Calculated properties

formula	symmetry	case	method	remark	result
amorphous Ga2O3	-	O atom (bonded to 3 Ga; 2.48 Å from the defect) at interstitial H (charge -1; as H on metal; nearest metals Ga at 1.5 Å, Ga at 2.5 Å, Ga at 2.8 Å, Ga at 3.0 Å and Ga at 3.2 Å)	DFT-r2SCAN	not checked against measurements; a learned potential made the glass; usually not the lowest form at this charge; includes a lasting rearrangement of the glass; without the cell's charged background, about 0.2 eV higher per unit of positive charge; with the core hole its sign may differ	initial-state O 1s core-level binding energy shift relative to the O average in the defect-free film 0.80 eV; initial-state contribution to the O 1s binding energy shift, referenced to the same atom with no defect present 0.34 eV
gaseous Sr(C5Me5)2(thf)2	-	from the crystal with space group C2/c, 4 formula units per primitive cell	rev-vdW-DF2	-	lowest harmonic vibrational wavenumber 15 1/cm
4H-SiC	-	Si_C–S_C pair, 4H polytype, charge +2, C1 symmetry, local vibrational mode: the 3rd highest of 3, mainly a stretch of Si-Si, in a phonon gap	HSE06 at r²SCAN's lattice	its lab check passed, but had no case like this	wave number within the harmonic approximation 651 1/cm
HfO2 on GaN(0001)	-	O atom (bonded to 3 Hf at 2.05 to 2.14 Å; 3.0 Å from the defect's centre; 1.5 Å into the amorphous HfO2 from the interface at the N face (000-1) of GaN) at an N dangling bond (backed by three Ga) (charge -1; 1.1 Å into the GaN from the interface at the N face (000-1) of GaN) in a stack	HSE06 ΔSCF	atoms' shifts narrowly missed their lab check; one small model of the interface	ΔEB(O 1s) relative to the same atom in the defect-free system -0.19 eV
ordered In0.25Al0.75P	P-43m	Li_i, an ordered alloy	DFT-HSE06	a lower state may be missing; this method missed its lab check	highest stable defect charge state 1 e; lowest stable net charge 0.00 e
Si(100)-(2×1), with one H on each dimer atom	-	band of the bend of CH bonded to two C (the 9th highest in wavenumber of 9 such; one mode per cell) at the reacting site after the step Si-H* + SiPh(OMe)3 → Si-SiPh(OMe)2* + MeOH, 1.2 nm² cell	DFT-PBEsol	not checked against measurements; the product may have lower forms; rough, from few k-points	in-plane infrared intensity Ix + Iy per cell 36 km/mol
layered hexagonal (held flat) BeO with Zn on 8.33% of the cation sites	-	stress-free, one quasi-random Be44Zn4O48 cell	r²SCAN+rVV10	-	cell volume normalized per cation site 16.63 Å³; c/a axial ratio 1.871
wurtzite AlN	P63mc	C on N's site next to O on N's site, charge -1, spin 1/2, about Cs symmetry, nucleus: N with 4 Al at 1.86 to 1.91 Å, 1.9 Å from the atom with the most spin, mean of 2 alike	r²SCAN on HSE06 geometries	this charge is never the stable one	CQ(¹⁴N) 0.28 MHz; Voronoi spin population of the atom 0.053 electrons
amorphous 4:1:1 indium-gallium-zinc oxide	-	Zn atom (bonded to 4 O at 1.91 to 2.06 Å), defect-free, quenched sample 6	DFT-r2SCAN	such values missed their lab check; a learned potential made the glass	C_Q(⁶⁷Zn) -18.7 MHz; asymmetry parameter of the nuclear quadrupole interaction 0.73
bare wurtzite-type ZnO(10-10)	-	band of the antisymmetric Hf-O stretch of O bonded to Hf and three Zn (mixed with the Zn-O stretch of O bonded to Hf and three Zn; one mode per cell) at the reacting site after the step HfCl4 → HfCl3* + Cl*, 1.3 nm² cell	DFT-PBEsol	the product may have lower forms	bond length averaged over the stretching bonds 2.022 Å
bare zinc-blende ZnS(110)	-	C atom (bonded to 3 H and O) of intact adsorbed MeOH, coverage 0.82 per nm²	PBEsol ΔSCF on r²SCAN+rVV10 geometries	not checked against measurements	C 1s XPS chemical shift from C bound to 3 H and one O in gaseous methanol -0.53 eV
wurtzite GaN	-	v_Ga–Cd_Ga pair, net spin 2 μB at charge +2 and 1 μB at charge +1	HISS + one-dimensional multiphonon theory with HSE06 coupling	the same atoms are lower as another defect; such values missed their lab check badly, and real capture can be far faster	direct multiphonon hole capture cross-section at room temperature, charge state +1 2.2e-18 cm²
Ti(OiPr)4 adsorbed on amorphous Al2O3 with 7.2 F per nm²	-	coverage 0.45 per nm², intact	RPBE-D3//r²SCAN+rVV10	not checked against measurements; one small patch, and a learned potential made the glass; the surface is metastable, as it has a lower form; a bond of the surface opens	adsorption energy, negative when adsorption is favourable -2.03 eV
Ba-doped, O-deficient tetragonal Hf0.75Zr0.25O2 (P42/nmc) with Ba on 6.25% of cation sites and compensating vacancies on 3.12% of O sites	-	stress-free, one quasi-random Hf23Zr7Ba2O62 cell	r²SCAN+rVV10	this method missed its lab check; the tetragonal cell is distorted, and is tetragonal only on average; linear only in small fields	average low-frequency dielectric constant at constant strain 28.6; smallest principal component of the clamped static dielectric tensor 23.2; intermediate principal component of the static permittivity tensor (clamped) 28.4; largest principal static εr at constant strain 34.3
Ni3Si	Pm-3m	Cr on Ni's site, rich limits set by the pure elements or spontaneous vacancies, ignoring other compounds	optB86b-vdW on r²SCAN geometries	not checked against measurements	defect formation energy of dissolved Cr, Ni-rich chemical potentials, bulk Cr reference 0.94 eV; defect formation energy of dissolved Cr, Si-rich chemical potentials, bulk Cr reference 0.34 eV
the reaction SiH2I2* → SiHI2* + H* on Si-terminated CoSi2(111) precovered with 9.0 Cl per nm²	-	1.12 nm² cell	optB88-vdW//rev-vdW-DF2	the same calculation in rev-vdW-DF2 missed its lab check on clean surfaces' barriers; the surface itself rearranges; the layer rearranges into a higher form than its reference, and a lower one may exist; may include a further rebuilding of the surface	reaction barrier measured from the adsorbed reactant 2.00 eV; reverse barrier referenced to the products adsorbed separately 0.55 eV; transition-state level on the energy profile, with the gas-phase reactant as zero 1.47 eV
aqueous [Pt(C3H2O4)2]²⁻ ion	-	square planar, singlet, ligand bound by 4 carboxyl O; ligand, in any protonation state: malonate	ωB97M-V/SMD//B3LYP-D4 with no outer waters	-	orbital energy of the HOMO -9.043 eV; ε_LUMO (orbital may be diffuse) 0.841 eV; implicit solvation energy -696.1 kJ mol⁻¹; dipole moment about the center of mass 4.71 D
amorphous HfOF2	-	reaction Hf* + 4 F* + SiI4(g) → Hf vacancy + HfF3I(g) + SiFI3(g) at a top Hf atom (originally bonded to 6 F), 1.39 nm² cell	r²SCAN+rVV10	this method missed its lab check on which materials etch; one site of one small amorphous model	overall reaction energy per atom removed 2.69 eV
elementary step SiH4* → SiH3* + H* on the Si termination of tetragonal WSi2(112) at 16.9 nm⁻² F precoverage	-	1.24 nm² cell	harmonic transition-state theory on r²SCAN+rVV10//rev-vdW-DF2	the same calculation in rev-vdW-DF2 missed its lab check on clean surfaces' barriers; the layer has a lower arrangement that the search missed; the surface itself rearranges; the layer rearranges into a higher form than its reference, and a lower one may exist; may include a further rebuilding of the surface	log₁₀ of the reaction probability per gas-surface collision at 300 °C, without blocking by the layer -16.3
ZnInGaO4	R3m	Nb on In's site, ordered model, charge +2, no free-carrier scattering, 1e20 defects/cm³, 300 K, relaxation-time approximation	PBEsol (partly with r²SCAN force constants) + T-matrix and Boltzmann transport	the same calculation in r2SCAN missed its lab check on dopants that give free carriers; the defect's scattering is probably a little low; the change in the bonds probably reaches beyond the atoms calculated; the real, disordered material conducts heat much less well	phonon mean free path at 50% cumulative thermal conductivity 190 nm
zinc-blende GaAs	F-43m	S on As's site next to interstitial H, charge 0, C3v symmetry, local vibrational mode: the 2nd highest of 4, a bend or wag of H across its bond to Ga, 2-fold degenerate	DFT-r2SCAN	-	change in harmonic wavenumber upon deuteration at the defect's H site -218.2 1/cm; ν(H)/ν(D) (harmonic, H → D at the defect) 1.407
cleavage of the Ge-H bond of GeH(SiH3)2-H (a cluster model of SiGe) by HF with H3O⁺ in aqueous solution	-	3 further explicit waters, etchant at 1 mol/L, its parts already together, direct path with no adduct	r²SCAN-D4/SMD//B3LYP-D4	this method missed its lab check	Gibbs free energy of the reactant complex relative to the separated reactants at 25 °C 35.8 kJ mol⁻¹; Gibbs energy of the activated complex minus that of the isolated reactants at 25 °C (Ge–F formation and Ge–H rupture with 3-fold hydrogen transfer) 125.5 kJ mol⁻¹; ΔGPC relative to isolated reactants (T = 25 °C) 24.0 kJ mol⁻¹
N1 W2	I41/amd	Co_W	PBEsol on r²SCAN geometries	not checked against measurements; the host's order may not be its lowest	heat of solution of cobalt (references: bulk Co and bulk W) 0.10 eV
2H-MoS2 (P63/mmc) with F on 2.08% of the S sites (7.7×10²⁰ cm⁻³)	-	bulk layered crystal, periodic array of neutral dopants, at the undoped r2SCAN+rVV10 lattice, site symmetry m, no spin-orbit coupling	LAK on r²SCAN+rVV10 geometries	not checked against measurements; another form is close in energy, and other methods may prefer it	magnetic moment per dopant atom 1 Bohr magnetons; F local moment 0.05 Bohr magnetons; spin moment on the atoms adjacent to F 0.92 Bohr magnetons
amorphous Hf0.5Zr0.5O2 on amorphous SiO2	-	Si atom (bonded to 3 O at 1.63 to 1.68 Å and 1 Si at 2.58 Å; 1.4 Å from the defect's centre; 2.0 Å into the amorphous SiO2 from the interface) at an O vacancy (charge 0; 3.1 Å into the amorphous SiO2 from the interface) in a stack	r²SCAN ΔSCF on HSE06 geometries	atoms' shifts narrowly missed their lab check; one small model of the interface; the frozen core made Si's shifts 12% too large in test molecules	ΔEB(Si 2p) relative to the same atom in the defect-free system -0.78 eV
hydroxylated monoclinic HfO2(-111) slab carrying 2.3 bridging and 2.3 terminal OH groups per square nanometer	-	band of the umbrella of CH3 bonded to C (2 modes per cell) at the reacting site after the step O-H* + AlEt3 → O-AlEt2* + C2H6, 1.3 nm² cell	r²SCAN+rVV10	not checked against measurements; the product may have lower forms	infrared intensity I⊥ (per cell, field perpendicular to the surface plane) 0.0 km/mol
unsupported (001) nanosheet of 6 cation layers taken from the Pbcn polymorph of GeO2 (isostructural with α-PbO2)	-	indexed on a 4.3 × 5.3 × 4.8 Å cell, 2×1 cell, with 2 H2O taken up on each face per 46 Å² cell	r²SCAN+rVV10	this method missed its lab check	surface energy σ (mean of both faces, relative to the crystal and free H2O at 0 K) 0.60 J m⁻²; binding energy per adsorbed H2O relative to the pristine film (negative for favorable binding) -1.602 eV
gaseous GaCl2(hmds)	-	name: (bis(trimethylsilyl)amido)dichlorogallium	G0W0@ωB97X-D3(BJ)//ωB97X-D3(BJ)	-	binding energy of occupied level 1, counted from the highest, with levels of like energy grouped 9.4 eV
reaction Ni(CH3N(CH3)CH2C(CH3)O)(dmap)* → Ni(dmap)* + CH3N(CH3)CH2C(CH3)O* on Al-terminated NiAl(100)	-	dmap: 1-dimethylamino-2-propoxide	harmonic transition-state theory on RPBE//rev-vdW-DF2	close to its periodic image, so may depend on the cell's size; an earlier saddle may be higher	log10 k_fwd (s⁻¹) at 200 °C 7.2; log10 k_fwd (s⁻¹) at 300 °C 8.2; log10 k_fwd (s⁻¹) at 400 °C 9.0
aqueous [TiF2(OH)3(H2O)]²⁻	-	octahedral, doublet	ωB97M-V/SMD//B3LYP-D4 with 12 explicit outer waters	-	total IAO charge on the outer water molecules -0.61 e
amorphous 2:1:3 indium-gallium-zinc oxide	-	Ga atom (bonded to 4 O; 3.21 Å from the defect) at an O vacancy (charge 0; the missing O was bonded to 3 In; nearest metals In at 1.9 Å, In at 2.0 Å, In at 2.6 Å, Ga at 2.7 Å and Ga at 3.2 Å)	LAK on r²SCAN geometries	such values missed their lab check; a learned potential made the glass	⁷¹Ga quadrupolar coupling constant C_Q -22.0 MHz
amorphous InGaO_x (In/Ga = 1/5)	-	O atom (bonded to 2 Ga; 3.11 Å from the defect) at an O vacancy (charge +2; the missing O was bonded to 2 Ga; nearest metals Ga at 2.7 Å, Ga at 2.7 Å, Ga at 2.9 Å, Ga at 2.9 Å and Ga at 3.4 Å)	DFT-r2SCAN	such values missed their lab check; a learned potential made the glass; includes a lasting rearrangement of the glass	¹⁷O quadrupolar coupling constant C_Q -6.31 MHz; asymmetry parameter of the nuclear quadrupole interaction 0.55